Computed values

HSE06 run on BeCdO2 (Pmn21, #31) finished: density = 6.208 g/cm³, mean distance to the nearest neighbour = 1.759 Å, lattice constant a = 3.015 Å, lattice constant b = 6.687 Å, lattice constant c = 4.071 Å, mean distance from the O site to its first shell of neighbours = 1.686 Å
r2SCAN run on Rb3LuBr6 (R-3) finished: density = 3.756 g/cm³, mean distance to the nearest neighbour = 2.953 Å, lattice constant a = 8.497 Å, lattice constant c = 19.32 Å, mean distance from Br to its nearest neighbour = 2.749 Å